According to HSE06 on r²SCAN geometries, an In atom (neighbours O at 2.14, 2.15, 2.26 and 2.26 Å; H at 2.23 Å; nearest metal Zn at 3.02 Å; 1.71 Å from the defect) with the most spin in its sphere at an O vacancy holding one H (charge 0; as H on metal; the missing O was bonded to 2 In, 1 Ga and 1 Zn; nearest metals In at 1.7 Å, Zn at 1.9 Å, Ga at 2.5 Å, In at 2.7 Å and Zn at 3.9 Å) in amorphous oxide with a metal composition of In:Ga:Zn = 1:2:1 (remark: a learned potential made the glass; this form is never the stable one in HSE06) has a s-projected atomic spin population (PAW sphere) of 0.114 electrons, a p-projected spin density integrated over the atomic PAW sphere of 0.059 electrons and a l = 2 spin population in the atom's PAW augmentation sphere of 0.006 electrons.

According to transition-state theory on r²SCAN+rVV10, (cyclopentadienyl)tris(dimethylamido)hafnium adsorbed on a full inhibitor layer of iodoethane (bound by EtI → C2H5* + I*; 2.7 per nm²), less one molecule per cell, on Cu (111), bare (supercell area of 1.48 nm²) (remark: not checked against measurements; with estimated vibrations) has an Arrhenius activation energy for molecular desorption (250 °C) of 1.08 eV, a log10 of the pre-exponential for desorption of the adsorbed molecule without reaction, in s⁻¹, at 250 °C of 19.1, a log10 of the rate coefficient for molecular desorption in s⁻¹ at 150 °C of 6.3, a log10 of the rate coefficient for molecular desorption in s⁻¹ at 250 °C of 8.7 and a log10 of the rate coefficient for molecular desorption in s⁻¹ at 350 °C of 10.4.

According to HSE06, rhombohedral Zr3Pd4 (space group R-3, #148) (r2SCAN-optimized geometry) has a G/A (ballistic) across (0001) of 0.434 ×10¹⁵ S/m², a G/A (ballistic) across (10-10) of 0.296 ×10¹⁵ S/m², a G/A (ballistic) across (11-20) of 0.296 ×10¹⁵ S/m² and a G/A (ballistic) across (10-11) of 0.411 ×10¹⁵ S/m².

At the rev-vdW-DF2//r²SCAN+rVV10 level, Si0.5Ge0.5(100)-(2×1), initially with one Cl on each dimer atom, in which 1.6 Cl per nm² have been swapped for F (cell area 1.23 nm²) (remark: one random arrangement of the alloy; r2SCAN+rVV10 missed its lab check on level shifts) shows a vacuum-level shift ΔE_vac from the unmodified surface, with the slab-interior potential as reference of 0.14 eV.

At the transition-state theory on r²SCAN+rVV10 level, bis(2,4-dimethylpentadienyl)ruthenium adsorbed on a full inhibitor layer of bis(dimethylamino)dimethylsilane (bound by SiMe2(NMe2)2 → SiC6H17N2* + ½ H2; 1.9 per nm²) on Ru (0001), bare (supercell area of 1.57 nm²) (remark: not checked against measurements; with estimated vibrations) shows an Arrhenius activation energy for molecular desorption (250 °C) of 0.68 eV, a log10 of the pre-exponential for desorption of the adsorbed molecule without reaction, in s⁻¹, at 250 °C of 18.9, a log10 of the rate coefficient for molecular desorption in s⁻¹ at 150 °C of 10.8 and a log10 of the rate coefficient for molecular desorption in s⁻¹ at 250 °C of 12.4.

According to optB88-vdW//rev-vdW-DF2, the reaction MoCl4* + H* → MoCl3* + HCl* on the Mo(110) surface (remark: this method puts whole depositions too far uphill) has an energy change of the surface reaction, each species adsorbed on its own of 2.70 eV.

At the r²SCAN+rVV10 level, the band of the rock of CH3 bonded to C (mixed with the C-C stretch of CH2 bonded to C and Si; C-C stretch of CH3 bonded to C; the higher in wavenumber of 2 such; one mode per cell) at the reacting site after the step Si-H* + Si(nPr)(OMe)3 → Si-Si(nPr)(OMe)2* + MeOH on Si(100)-(2×1), with one H on each dimer atom (1.2 nm² cell) (remark: the product may have lower forms) shows a share of the assigned vibration in the band of 36 %.

At the r²SCAN+rVV10 level, the reaction N-H* + Hf(OtBu)4 → N-Hf(OtBu)3* + tBuOH (Hf(OtBu)4 = tetrakis(tert-butoxo)hafnium) at a full inhibitor layer of acetylacetone (enol) (bound by Hacac + NH2* → C5H7O2* + NH3; 3.4 per nm²) on a-Si3N4 with 4.3 NH2/nm² and 4.3 NH/nm² (supercell area of 1.16 nm²) (remark: not checked against measurements; from a constrained structure, not a true saddle; its edge-sharing tetrahedra may be unusually reactive; one patch of a glass that a learned potential made; other bonds change too; the slab has a lower form) shows a transition-state energy relative to the separated reactants of 6.95 eV and a change in transition-state energy due to the inhibitor (inhibited − uninhibited, most favorable site on each) of 7.93 eV.